First-principles data

compound, symmetry, case, method, "near-Fermi-level density of states (DOS, window half-width ≈ 0.4 eV) [states/eV per atom]"
Ga2CoHf6, P-62m, "Mo dopant on a Hf site (Mo_{Hf}) (13-fold site), 8.33% Mo doping", optB88-vdW, 0.885